Computed values

| Formula | Space group | Case | Theory | Remark | Result |
|---|---|---|---|---|---|
| Ge(100)-(2×1):H,OH (one of each per dimer, OH at the same end of every dimer in a row) | - | band of the twist of CH2 bonded to C and N (mixed with the rock of CH3 bonded to C; the lower in wavenumber of 2 such; 2 modes per cell) at the reacting site after the step O-H* + Hf(NEtMe)4 → O-Hf(NEtMe)3* + HNEtMe, cell covering 1.3 square nanometres | rev-vdW-DF2 | not checked against measurements; the product may have lower forms | integrated IR absorption intensity per cell, polarised along the surface normal 0.8 km/mol |
| gas-phase ligand exchange SiH(N(CH3)2)3 + Al(CH3)3 → SiH(CH3)(N(CH3)2)2 + Al(N(CH3)2)(CH3)2 | - | - | transition-state theory with Eckart tunneling on PBE0-D3(BJ)//ωB97X-D3(BJ) | not checked against measurements; a lower saddle may exist | log10 k_HPL at 100 °C (k in cm³/molecule/s) -20.9; log10 k_HPL at 200 °C (k in cm³/molecule/s) -20.0; log10 k_HPL at 300 °C (k in cm³/molecule/s) -19.3; log10 k_HPL at 400 °C (k in cm³/molecule/s) -18.8 |
| the reaction CH3CH2C* → CH3CHC* + H* on Al/Cu-terminated η2-CuAl(001) (axes b < c < a) | - | - | rev-vdW-DF2 | - | d_TS(C-H), breaking bond 1.78 angstrom; abs(ν_imag) at the TS, rigid slab 694 cm-1; q_ads(TS), net Bader charge -1.88 e; zero-point energy correction to the forward activation energy -0.16 eV |
| wurtzite AlN | P63mc | Mg on Al's site next to a vacancy of Al, charge -1, spin 3/2, about Cs symmetry, nucleus: N with 3 Al at 1.86 to 1.89 Å, 3.49 Å from the atom with the most spin, mean of 2 alike | HSE06 | - | a_iso(¹⁴N) 9.99 MHz; ¹⁴N anisotropic hyperfine constant b (A∥ = a + 2b) 11.6 MHz; ¹⁴N quadrupole coupling constant e²qQ/h 5.09 MHz; quadrupolar asymmetry parameter η_Q 0.02; Voronoi spin population of the atom 0.762 electrons; s-orbital spin population in the atom's PAW sphere 0.020 electrons |
| bare m-ZrO₂(1̄11) surface | - | ordered monolayer of the thiol C11H25NS (R-SH → RS* + H*, R = 11-aminoundecyl, H* on a surface anion), 1-molecule cell, 2.25 molecules/nm² | rev-vdW-DF2 | this kind of calculation missed its lab check; such changes were mostly too negative | ΔWF upon coating (vacuum-level offset, band bending not included) -1.39 eV |
| O-precovered Ru(0001) (0.25 ML, hcp sites, 2×2) | - | intact adsorbed CH3F, coverage 0.99 × 10¹⁴ cm⁻² | r2SCAN on r2SCAN+rVV10 geometries | - | work function after adsorption 4.49 eV |
| shorted FeCAP made of (001)-oriented Pca21 Hf₀.₅Zr₀.₅O₂ and Mo(110) electrodes | - | t = 8 cation layers, ordered alloy, ε_xx = ε_yy = +1%, bcc Mo strained to film, monodomain, abrupt interfaces, P = 0 for cubic fluorite | PBEsol with a finer k-mesh on r2SCAN+rVV10 geometries | the same calculation in r2SCAN+rVV10 missed its lab check; includes any change in the interface's bonding | change in electron Schottky barrier height on polarization reversal (P away from minus toward the electrode) 0.16 eV |
| hexagonal niobium boride (NbB₂) | P6/mmm | Cl interstitial (Clᵢ), lowest-energy site, Cl coordinated by 1 B | r2SCAN | the real crystal is probably full of vacancies, unlike this ideal one; rough, from a coarse k-mesh | V_rel 24.3 Å^3 |